Simulation summary

compound; symmetry; system; method; result
Sc2MoO6; I-42m, tetragonal; -; PET-OMat-S (machine-learned potential); "shear modulus (Hill average) 53.72 GPa; Young's modulus (Hill average) 143.1 GPa; elastic constant C11 185.3 GPa; elastic constant C12 136.3 GPa; elastic constant C13 99.45 GPa; elastic constant C33 240.3 GPa"
Ti6Al2O; Fm-3m, cubic; lattice parameters set to Ti6In2O values; r²SCAN; "shear modulus (Hill average) 56.98 GPa; Young's modulus (Hill average) 145.2 GPa; elastic constant C11 143.2 GPa; elastic constant C12 89.08 GPa; elastic constant C44 93.31 GPa; Poisson's ratio (Hill average) 0.274"
Pd9Ni2Au; P4/mmm, tetragonal; -; PET-OMat-S (machine-learned potential); "shear modulus (Hill average) 44.73 GPa; Young's modulus (Hill average) 122.6 GPa; elastic constant C11 187.0 GPa; elastic constant C12 142.9 GPa; elastic constant C13 143.5 GPa; elastic constant C33 188.7 GPa"
Cu8Pb; I4/mmm; -; SevenNet-0 (machine-learned potential); "shear modulus (Hill average) 17.95 GPa; Young's modulus (Hill average) 50.91 GPa; elastic constant C11 116.0 GPa; elastic constant C12 103.0 GPa; elastic constant C13 90.22 GPa; elastic constant C33 132.9 GPa"